additional O atom in a-W$_4$N, 1.99, 2.02, 2.08 and 2.11 Å from four nearby tungsten atoms, at one cell's lowest-energy site by r2SCAN meta-GGA (remark: a most stable site has a host atom moved to another place, and a lower one may have been missed; a learned potential made the glass) => q$_{Bader}$(O) -1.23 e, O partial volume (approx.) 7.9 Å3, largest shift in a host atom's position (one nitrogen atom) 4.03 Å
gas-phase reaction MoCp2 + Si(OOH)(OSiH3)3 → MoH(OOSi(OSiH3)3)Cp2, second reactant: a molecular model of a hydroperoxide; surface modeled: silica by ωB97X-D3(BJ) => entropy of activation at 298 K with respect to the free reactants (singlet channel, 1 bar standard state) -234.1 J/(mol K), ZPE contribution to ΔH‡ relative to the separated reactants on the singlet surface -0.9 kJ mol⁻¹
Si(100)-(2×1), with one F on each dimer atom, C atom (bonded to 3 H and N; one of 8 alike) of intact adsorbed Ti(NMe2)4, coverage 0.85 per nm² by r2SCAN on r2SCAN+rVV10 geometries (remark: partly dissociated, with a bond stretched by over 18%; at best metastable, as a reacted form is lower) => Bader charge on C in the ground state 0.37 e, C Bader charge (core-hole state, incl. hole charge) -0.77 e, adsorbate Bader electron gain in the core-hole state (overstates charge transfer) 0.12, spread of the C 1s initial-state shifts across like atoms (highest minus lowest) 0.90 eV
H-terminated Ge(110) (one H per surface Ge atom), etch step H(g) → H (on the site's own Ge), with the surface's Ge-Ge parted (the first reaction of H• near the Ge-Ge chain bond of (*Ge)(*GeH)2GeH), in-plane cell area of 1.36 nm² by RPBE//r2SCAN+rVV10 (remark: not checked against measurements) => relative energy of the product (separated reactants = 0) -1.08 eV
hydroxylated (0001) surface of wurtzite ZnO with 5.6 bridging OH groups per nm², O atom (in C10H14InO4; bonded to C and In; one of 4 alike) of the adsorbed product of the step O-H* + In(acac)3 → O-In(acac)2* + Hacac, coverage 0.92 × 10¹⁴ cm⁻² by HSE06 ΔSCF on r2SCAN+rVV10 geometries (remark: its lab check passed, but had no case like this; the slab has an unscreened polarization field; the slab's own field lowers the top's lines by roughly 0.2 eV against the substrate's; the product may have lower forms) => O 1s binding energy (referenced to the vacuum level of the adsorbate-free surface, calibrated to one measured line) 535.23 eV, binding energy offset of the oxygen 1s photoemission peak from the substrate's own peak 2.12 eV
gas-phase protolysis of the Ta–Cp bond in TaCp(CO)4 by HCOOH, giving Ta(HCOO)(CO)$_4$ + CpH by PW6B95-D3(BJ)//ωB97X-D3(BJ) (remark: the same calculation in ωB97M-V missed its lab check on activation energies) => singlet TS enthalpy relative to isolated reactants (T = 298 K) 149.7 kJ mol⁻¹
reaction of 1,3-cyclohexadiene (chd*) to cyclo[CH$_2$CHCHCHCHCH]* + H* on N(CH$_3$)$_2$-covered Mo(110) with 3.6 N(CH$_3$)$_2$ per nm², 1.12 nm² cell, chd: 1,3-cyclohexadiene by optB88-vdW//rev-vdW-DF2 (remark: the same calculation in rev-vdW-DF2 missed its lab check on clean surfaces' barriers; the layer rearranges into a higher form than its reference, and a lower one may exist) => activation energy (E$_a$) relative to the adsorbed reactant state 0.31 eV, TS energy shift, covered minus clean surface, gas-referenced 1.40 eV
amorphous indium gallium zinc oxide with an atomic ratio of In:Ga:Zn = 5:1:6, O atom (neighbours Zn at 1.91 Å (which has 4 O), In at 2.06 Å (5 O), In at 2.16 Å (6 O)), defect-free, melt-quenched sample 7, broadened by 1 eV, energy scale aligned to the experimental peak of ZnO by r2SCAN with half a core hole (remark: not checked against measurements; a learned potential made the glass) => cross section at the 1st of 3 maxima in the O K-edge NEXAFS spectrum 1.14 Mb, σ$_{abs}$ at O K-edge peak 2 of 3 0.81 Mb, σ$_{peak}$ (O K-edge XAS, peak 3 of 3) 0.94 Mb
dehydrated amorphous SiO$_2$ with strained, exposed Si sites and 1.4 free OH/nm², N atom (bonded to 2 C and Zr, and to Si of the surface) of intact adsorbed Zr(NEtMe)4, coverage 0.69 × 10¹⁴ cm⁻² by HSE06 ΔSCF on r2SCAN+rVV10 geometries (remark: its lab check passed, but had no case like this; one small patch, and a learned potential made the glass; the surface is metastable, as it has a lower form; at best metastable, as a reacted form is lower) => N 1s binding energy (referenced to the vacuum level of the adsorbate-free surface, calibrated to one measured line) 404.61 eV
clean Al(111), C atom (in C6H18N3Sn; bonded to 3 H and N; one of 6 alike) of reacted Sn(NMe2)4 (split into C6H18N3Sn (on Al) and C2H6N (on Al)), coverage 0.91 × 10¹⁴ cm⁻² by r2SCAN ΔSCF on r2SCAN+rVV10 geometries (remark: not checked against measurements; other products may be lower) => vacuum-referenced C 1s binding-energy shift (using the adsorbate-free surface work function) relative to C bonded to 3 H and N in gaseous Sn(NMe2)4 -1.46 eV, ΔE$_B$(C 1s), initial-state part (vs. C bound to 3 H and N in gas-phase Sn(NMe2)4, adsorbate-free surface WF added) 0.62 eV, final-state (screening) part of the C 1s shift (relative to C bonded to 3 H and N in gaseous Sn(NMe2)4, after adding the adsorbate-free surface's work function) -2.08 eV
V_O + 2 H near the m-HfO$_2$(001)/a-SiO$_2$ interface, at a depth of 2.0 Å in amorphous SiO$_2$ from interface 1 by TASK (remark: one site in one model; shallow levels aren't counted; the passivant doesn't stay bonded at the defect) => thermodynamically stable charge state at E$_F$ = E$_{VBM}$ of monoclinic HfO$_2$ 4 e, stable charge state for a Fermi level at the conduction band bottom of monoclinic HfO$_2$ 0.00 e
the reaction Si2H6* → SiH3SiH2* + H* on Co/Si-terminated CoSi(100) precovered with 3.2 Me-amd per nm², 1.56 nm² cell, Me-amd: N,N'-dimethylacetamidinate by r2SCAN+rVV10//rev-vdW-DF2 (remark: the same calculation in rev-vdW-DF2 missed its lab check on clean surfaces' barriers; the layer has a lower arrangement that the search missed; the slab's lower magnetic state isn't used; the clean surface's cell may differ in width) => TS energy shift, covered minus clean surface, gas-referenced 1.21 eV